- ruthenium (0001) (clean starting surface, added chlorine coverage 1.3 nm⁻²), recoil ejection of Cl from the surface, T = 0 K, cell area A = 0.76 nm², outward recoil ⊥ surface, outermost Cl bound to 3 substrate Ru atoms: r2SCAN+rVV10 on r2SCAN geometries (remark: the same calculation in r2SCAN missed its lab check on differences between elements' cohesive energies) energy cost of removing a neutral chlorine atom with all atomic positions fixed 4.09 eV
- bare Ge(111), with adatoms and rest atoms (2×2), recoil ejection of Ge from the surface, kick along the outward normal to the Ge atom, which has 3 Ge-Ge bonds to the surface and lies 0.73 Å below the highest atom, 1.66 nm² cell at 0 K: PBEsol on r2SCAN geometries (remark: the same calculation in r2SCAN missed its lab check on differences between elements' cohesive energies) energy cost of removing a neutral germanium atom with all atomic positions fixed 5.34 eV
- rearranged form of bare β-Si3N4(0001), recoil ejection of N from the surface, momentum imparted along the outward normal to N lying 0.46 Å below the uppermost atom and held to the surface by 3 N-Si bonds, 1.50 nm² surface cell at 0 K: PBEsol on r2SCAN geometries (remark: not checked against measurements) energy cost of removing a neutral nitrogen atom with all atomic positions fixed 9.78 eV
- amorphous Si2N2O with 1.7 NH2, 3.4 OH and 3.4 NH per nm², recoil ejection of OH from the surface, kick along the outward normal to the group OH as a whole, which has 1 O-Si bond to the surface and whose O lies 1.02 Å below the highest atom, 1.18 nm² cell at 0 K: r2SCAN+rVV10 on r2SCAN geometries (remark: not checked against measurements; a learned potential made the glass) energy required to fully detach neutral OH without re-optimisation of either fragment 6.08 eV
- rearranged form of α-cristobalite SiO2(101) with NH2, recoil ejection of NH2 from the surface, kick along the outward normal to the group NH2 as a whole, which has 1 N-Si bond to the surface and whose N lies 0.89 Å below the highest atom, 1.63 nm² cell at 0 K: DFT-r2SCAN (remark: not checked against measurements) energy required to fully detach neutral NH2 without re-optimisation of either fragment 5.19 eV
- rearranged form of amorphous InGaZnO4 with OH, recoil ejection of Ga(OH) from the surface, kick along the outward normal to the group Ga(OH) as a whole, which has 3 Ga-O bonds to the surface and whose Ga lies 2.48 Å below the highest atom, 1.16 nm² cell at 0 K: DFT-r2SCAN (remark: not checked against measurements; a learned potential made the glass) energy required to fully detach neutral Ga(OH) without re-optimisation of either fragment 8.78 eV
- Si(100)-(2×1):H surface (initially one H per dimer atom) with HF added at a coverage of 1.7 nm⁻², recoil ejection of F from the surface, F bonded to 1 surface Si atom and 0.13 Å lower than the highest atom, initial velocity along the outward normal, 1.18 nm² supercell, T = 0 K: DFT-r2SCAN (remark: this method missed its lab check on differences between elements' cohesive energies) energy cost of removing a neutral fluorine atom with all atomic positions fixed 6.28 eV
- bare Al(100), recoil ejection of Al from the surface, kick along the outward normal to the Al atom, which has 8 Al-Al bonds to the surface and is outermost, 1.27 nm² cell at 0 K: PBEsol on r2SCAN geometries (remark: the same calculation in r2SCAN missed its lab check on differences between elements' cohesive energies) energy cost of removing a neutral aluminum atom with all atomic positions fixed 4.42 eV
- tungsten (110) (clean starting surface, added hydrogen coverage 28.3 nm⁻²), recoil ejection of H from the surface, H knocked outward at 0° to the surface normal, no atom higher, 1 H-W bond to the substrate, 0.85 nm² supercell at 0 K: PBEsol on r2SCAN geometries (remark: the same calculation in r2SCAN missed its lab check on differences between elements' cohesive energies) energy cost of removing a neutral hydrogen atom with all atomic positions fixed 2.62 eV
- initially bare TiN(100), then modified (N replaced by 2 O: 8.4 per nm²), recoil ejection of O from the surface, kick along the outward normal to the O atom, which has 2 O-Ti bonds to the surface and is outermost, 0.71 nm² cell at 0 K: DFT-r2SCAN (remark: not checked against measurements) energy cost of removing a neutral oxygen atom with all atomic positions fixed 9.27 eV
- amorphous HfO2 with 6.7 OH per nm², then modified (OH replaced by F: 0.8 per nm²), recoil ejection of F from the surface, kick along the outward normal to the F atom, which has 1 F-Hf bond to the surface and is outermost, 1.19 nm² cell at 0 K: RPBE on r2SCAN geometries (remark: not checked against measurements; a learned potential made the glass) energy cost of removing a neutral fluorine atom with all atomic positions fixed 7.03 eV
- rearranged form of fluorinated β-Ga2O3(010), with terminal F and bridging F, recoil ejection of F from the surface, F knocked outward at 0° to the surface normal, no atom higher, 1 F-Ga bond to the substrate, 1.37 nm² supercell at 0 K: r2SCAN+rVV10 on r2SCAN geometries (remark: not checked against measurements) energy cost of removing a neutral fluorine atom with all atomic positions fixed 5.21 eV
- initially bare Cu(111), then modified (added Cl: 1.5 per nm²), recoil ejection of CuCl from the surface, kick along the outward normal to the group CuCl as a whole with ligands that it shared with its neighbours, which has 9 Cu-Cu and 2 Cl-Cu bonds to the surface and whose Cu lies 1.84 Å below the highest atom, 0.66 nm² cell at 0 K: r2SCAN+rVV10 on r2SCAN geometries (remark: the same calculation in r2SCAN missed its lab check on differences between elements' cohesive energies) energy required to fully detach neutral CuCl without re-optimisation of either fragment 5.31 eV
- bare AlN(10-10), recoil ejection of Al from the surface, kick along the outward normal to the Al atom, which has 3 Al-N bonds to the surface and lies 0.21 Å below the highest atom, 0.93 nm² cell at 0 K: DFT-r2SCAN (remark: not checked against measurements) energy cost of removing a neutral aluminum atom with all atomic positions fixed 11.73 eV
- Mo(110), with half a layer of O in threefold hollows (2×1), recoil ejection of Mo from the surface, kick along the outward normal to the Mo atom, which has 10 Mo-Mo and 1 Mo-O bonds to the surface and lies 1.20 Å below the highest atom, 1.12 nm² cell at 0 K: r2SCAN+rVV10 on r2SCAN geometries (remark: the same calculation in r2SCAN missed its lab check on differences between elements' cohesive energies) energy cost of removing a neutral molybdenum atom with all atomic positions fixed 8.11 eV
- Si0.5Ge0.5(100)-(2×1), with one H on each dimer atom, then modified (H replaced by F: 6.5 per nm²), recoil ejection of SiF3 from the surface, kick along the outward normal to the group SiF3 as a whole, which has 1 Si-Ge bond to the surface and whose Si lies 0.98 Å below the highest atom, 1.22 nm² cell at 0 K: HSE06 on r2SCAN geometries (remark: not checked against measurements) energy required to fully detach neutral SiF3 without re-optimisation of either fragment 2.80 eV
- bare α-Al2O3(1-102), recoil ejection of Al from the surface, momentum imparted along the outward normal to Al lying 0.41 Å below the uppermost atom and held to the surface by 5 Al-O bonds, 1.22 nm² surface cell at 0 K: HSE06 on r2SCAN geometries (remark: not checked against measurements) energy cost of removing a neutral aluminum atom with all atomic positions fixed 16.03 eV